With r²SCAN with spin–orbit coupling, we obtain for valence-band holes in kappa-gallium(III) oxide (remark: The holes are so heavy that they may hop rather than move in bands, which the calculation assumes) a thermopower at 300 K for a doping level of 1e+18 cm⁻³ of 760 μV/K, a thermopower at 300 K for a doping level of 1e+19 cm⁻³ of 562 μV/K, a thermopower at 300 K for a doping level of 1e+20 cm⁻³ of 364 μV/K and a thermopower at 300 K for a doping level of 1e+21 cm⁻³ of 169 μV/K.
Calculations on n-type carriers in tetragonal ruthenium sesquisilicide with r²SCAN with spin–orbit coupling (remark: The undoped crystal's own electrons and holes change the coefficient by 10 μV/K or more up to 10¹⁸ per cm³ at 600 K and up to 10¹⁹ at 900 K, and the second set's often at heavier doping and lower temperature too. Those values, of which some even have their sign reversed, hang on the gap, and on giving electrons and holes the same relaxation time. HSE06 gives these bands a gap of 0.87 eV) yield a thermopower at 300 K for a doping level of 1e+18 cm⁻³ of -557 μV/K, a thermopower at 300 K for a doping level of 1e+19 cm⁻³ of -361 μV/K, a thermopower at 300 K for a doping level of 1e+20 cm⁻³ of -178 μV/K and a thermopower at 300 K for a doping level of 1e+21 cm⁻³ of -73 μV/K.
Calculations on n-type carriers in half-Heusler yttrium platinum antimonide with HSE06 with spin–orbit coupling yield a thermopower at 300 K for a doping level of 1e+18 cm⁻³ of -459 μV/K, a thermopower at 300 K for a doping level of 1e+19 cm⁻³ of -316 μV/K, a thermopower at 300 K for a doping level of 1e+20 cm⁻³ of -203 μV/K and a thermopower at 300 K for a doping level of 1e+21 cm⁻³ of -65 μV/K.
Calculations on valence-band holes in CdC6O4Cl2·3H2O in C2/c with HSE06 with spin–orbit coupling (remark: The holes are so heavy that they may hop rather than move in bands, which the calculation assumes) yield a thermopower at 300 K for a doping level of 1e+18 cm⁻³ of 697 μV/K, a thermopower at 300 K for a doping level of 1e+19 cm⁻³ of 499 μV/K, a thermopower at 300 K for a doping level of 1e+20 cm⁻³ of 300 μV/K and a thermopower at 300 K for a doping level of 1e+21 cm⁻³ of 105 μV/K.
Calculations on valence-band holes in orthorhombic potassium cadmium fluoride in Pnma with HSE06 with spin–orbit coupling yield a thermopower at 300 K for a doping level of 1e+18 cm⁻³ of 713 μV/K, a thermopower at 300 K for a doping level of 1e+19 cm⁻³ of 514 μV/K, a thermopower at 300 K for a doping level of 1e+20 cm⁻³ of 316 μV/K and a thermopower at 300 K for a doping level of 1e+21 cm⁻³ of 122 μV/K.
Calculations on n-type carriers in Sn3GeO5 in P21 with HSE06 with spin–orbit coupling yield a thermopower at 300 K for a doping level of 1e+18 cm⁻³ of -521 μV/K, a thermopower at 300 K for a doping level of 1e+19 cm⁻³ of -326 μV/K, a thermopower at 300 K for a doping level of 1e+20 cm⁻³ of -150 μV/K and a thermopower at 300 K for a doping level of 1e+21 cm⁻³ of -49 μV/K.
Calculations on n-type carriers in Ba3SrCa2Te6 in C2/m with r²SCAN with spin–orbit coupling yield a thermopower at 300 K for a doping level of 1e+18 cm⁻³ of -487 μV/K, a thermopower at 300 K for a doping level of 1e+19 cm⁻³ of -292 μV/K, a thermopower at 300 K for a doping level of 1e+20 cm⁻³ of -120 μV/K and a thermopower at 300 K for a doping level of 1e+21 cm⁻³ of -29 μV/K.
Calculations on electrons in YBiO4 in P2/c with HSE06 with spin–orbit coupling yield a thermopower at 300 K for a doping level of 1e+18 cm⁻³ of -382 μV/K, a thermopower at 300 K for a doping level of 1e+19 cm⁻³ of -194 μV/K and a thermopower at 300 K for a doping level of 1e+20 cm⁻³ of -61 μV/K.
With r²SCAN with spin–orbit coupling, we obtain for valence-band holes in ordered Hg0.5Cd0.5S in P3m1 (remark: The undoped crystal's own electrons and holes change the coefficient by 10 μV/K or more up to 10¹⁸ per cm³ at 600 K and up to 10¹⁹ at 900 K, and the second set's often at heavier doping and lower temperature too. Those values, of which some even have their sign reversed, hang on the gap, and on giving electrons and holes the same relaxation time. r2SCAN usually makes a gap too narrow. HSE06 gives these bands a gap of 1.17 eV) a thermopower at 300 K for a doping level of 1e+18 cm⁻³ of 551 μV/K, a thermopower at 300 K for a doping level of 1e+19 cm⁻³ of 355 μV/K, a thermopower at 300 K for a doping level of 1e+20 cm⁻³ of 172 μV/K and a thermopower at 300 K for a doping level of 1e+21 cm⁻³ of 60 μV/K.
With r²SCAN with spin–orbit coupling, we obtain for electrons in CaLaON in P4/mmm (remark: The undoped crystal's own electrons and holes change the coefficient by 10 μV/K or more up to 10¹⁹ per cm³ at 600 K and up to 10¹⁹ at 900 K, and the second set's often at heavier doping and lower temperature too. Those values hang on the gap, and on giving electrons and holes the same relaxation time. r2SCAN usually makes a gap too narrow. HSE06 gives these bands a gap of 0.90 eV) a thermopower at 300 K for a doping level of 1e+18 cm⁻³ of -402 μV/K, a thermopower at 300 K for a doping level of 1e+19 cm⁻³ of -213 μV/K, a thermopower at 300 K for a doping level of 1e+20 cm⁻³ of -71 μV/K and a thermopower at 300 K for a doping level of 1e+21 cm⁻³ of -33 μV/K.
With HSE06 with spin–orbit coupling, we obtain for electrons in In(TeO3)Cl in P21/c a thermopower at 300 K for a doping level of 1e+18 cm⁻³ of -517 μV/K, a thermopower at 300 K for a doping level of 1e+19 cm⁻³ of -322 μV/K, a thermopower at 300 K for a doping level of 1e+20 cm⁻³ of -153 μV/K and a thermopower at 300 K for a doping level of 1e+21 cm⁻³ of -70 μV/K.
With HSE06 hybrid DFT, we obtain for n-type carriers in Er2NiAs2 in P63/mmc a thermopower at 300 K for a doping level of 1e+18 cm⁻³ of -10 μV/K, a thermopower at 300 K for a doping level of 1e+19 cm⁻³ of -10 μV/K, a thermopower at 300 K for a doping level of 1e+20 cm⁻³ of -12 μV/K and a thermopower at 300 K for a doping level of 1e+21 cm⁻³ of -18 μV/K.
Calculations on n-type carriers in KCaBe2(BO3)2F in P-31c with HSE06 with spin–orbit coupling yield a thermopower at 300 K for a doping level of 1e+18 cm⁻³ of -420 μV/K, a thermopower at 300 K for a doping level of 1e+19 cm⁻³ of -228 μV/K and a thermopower at 300 K for a doping level of 1e+20 cm⁻³ of -77 μV/K.
Calculations on electrons in Y4N2Te2Se in C2/m with HSE06 with spin–orbit coupling yield a thermopower at 300 K for a doping level of 1e+18 cm⁻³ of -533 μV/K, a thermopower at 300 K for a doping level of 1e+19 cm⁻³ of -339 μV/K, a thermopower at 300 K for a doping level of 1e+20 cm⁻³ of -170 μV/K and a thermopower at 300 K for a doping level of 1e+21 cm⁻³ of -29 μV/K.
Calculations on n-type carriers in Ba2CaO3 in P-3m1 with r²SCAN with spin–orbit coupling yield a thermopower at 300 K for a doping level of 1e+18 cm⁻³ of -523 μV/K, a thermopower at 300 K for a doping level of 1e+19 cm⁻³ of -326 μV/K, a thermopower at 300 K for a doping level of 1e+20 cm⁻³ of -146 μV/K and a thermopower at 300 K for a doping level of 1e+21 cm⁻³ of -38 μV/K.
With HSE06 with spin–orbit coupling, we obtain for electrons in SiP in R-3m a thermopower at 300 K for a doping level of 1e+18 cm⁻³ of -548 μV/K, a thermopower at 300 K for a doping level of 1e+19 cm⁻³ of -352 μV/K, a thermopower at 300 K for a doping level of 1e+20 cm⁻³ of -172 μV/K and a thermopower at 300 K for a doping level of 1e+21 cm⁻³ of -65 μV/K.
With HSE06 with spin–orbit coupling, we obtain for n-type carriers in Ca3(BO3)As in P63/mmc a thermopower at 300 K for a doping level of 1e+18 cm⁻³ of -338 μV/K, a thermopower at 300 K for a doping level of 1e+19 cm⁻³ of -155 μV/K, a thermopower at 300 K for a doping level of 1e+20 cm⁻³ of -66 μV/K and a thermopower at 300 K for a doping level of 1e+21 cm⁻³ of -53 μV/K.
With r²SCAN with spin–orbit coupling, we obtain for valence-band holes in MgSc2O4 in Fd-3m a thermopower at 300 K for a doping level of 1e+18 cm⁻³ of 739 μV/K, a thermopower at 300 K for a doping level of 1e+19 cm⁻³ of 541 μV/K, a thermopower at 300 K for a doping level of 1e+20 cm⁻³ of 346 μV/K and a thermopower at 300 K for a doping level of 1e+21 cm⁻³ of 169 μV/K.
With HSE06 with spin–orbit coupling, we obtain for n-type carriers in MgGa2Se2S2 in R-3m a thermopower at 300 K for a doping level of 1e+18 cm⁻³ of -277 μV/K, a thermopower at 300 K for a doping level of 1e+19 cm⁻³ of -110 μV/K and a thermopower at 300 K for a doping level of 1e+20 cm⁻³ of -32 μV/K.
Calculations on valence-band holes in Sr4Al6CrO16 in I-4m2 with HSE06 with spin–orbit coupling yield a thermopower at 300 K for a doping level of 1e+18 cm⁻³ of 566 μV/K, a thermopower at 300 K for a doping level of 1e+19 cm⁻³ of 369 μV/K, a thermopower at 300 K for a doping level of 1e+20 cm⁻³ of 183 μV/K and a thermopower at 300 K for a doping level of 1e+21 cm⁻³ of 56 μV/K.
Calculations on valence-band holes in chalcopyrite CuBS2 with HSE06 with spin–orbit coupling yield a thermopower at 300 K for a doping level of 1e+18 cm⁻³ of 486 μV/K, a thermopower at 300 K for a doping level of 1e+19 cm⁻³ of 296 μV/K, a thermopower at 300 K for a doping level of 1e+20 cm⁻³ of 154 μV/K and a thermopower at 300 K for a doping level of 1e+21 cm⁻³ of 92 μV/K.
Calculations on valence-band holes in ordered MgSn0.5Si0.5P2 in I-4 with HSE06 with spin–orbit coupling yield a thermopower at 300 K for a doping level of 1e+18 cm⁻³ of 572 μV/K, a thermopower at 300 K for a doping level of 1e+19 cm⁻³ of 379 μV/K, a thermopower at 300 K for a doping level of 1e+20 cm⁻³ of 207 μV/K and a thermopower at 300 K for a doping level of 1e+21 cm⁻³ of 83 μV/K.
With HSE06 with spin–orbit coupling, we obtain for n-type carriers in lanthanum metaphosphate in C2221 a thermopower at 300 K for a doping level of 1e+18 cm⁻³ of -416 μV/K, a thermopower at 300 K for a doping level of 1e+19 cm⁻³ of -224 μV/K, a thermopower at 300 K for a doping level of 1e+20 cm⁻³ of -69 μV/K and a thermopower at 300 K for a doping level of 1e+21 cm⁻³ of -6 μV/K.
With HSE06 with spin–orbit coupling, we obtain for valence-band holes in indium(III) oxide in Pnma a thermopower at 300 K for a doping level of 1e+18 cm⁻³ of 660 μV/K, a thermopower at 300 K for a doping level of 1e+19 cm⁻³ of 463 μV/K, a thermopower at 300 K for a doping level of 1e+20 cm⁻³ of 273 μV/K and a thermopower at 300 K for a doping level of 1e+21 cm⁻³ of 122 μV/K.